Computed values

Compound; System; Functional; Remark; r(O-Si) [Å]; Distance from surface O to the bonded Al atom of the adsorbate [Å]
a-SiO2 (4.1 F/nm²); "surface O atom (bonded to Si, and to Al of the adsorbate; 0.4 Å below the adsorbate-free surface's top heavy atom) beside reacted AlMe3 (split into C2H6Al (on F and O) and CH3 (on Si)), adsorbed at a surface density of 0.69 × 10¹⁴ per cm²"; r2SCAN+rVV10; "one small patch, and a learned potential made the glass; the surface is metastable, as it has a lower form; other products may be lower"; 1.57; 1.73